We ran rev-vdW-DF2 on CH3Cl* on Al/Sc-terminated Al3Sc(111) and found that its shortest adsorbate-to-substrate Cl–Sc bond distance is 2.70 Å, its C-H bond length of the adsorbed species is 1.09 Å and its C-Cl bond length of the adsorbed species is 1.82 Å.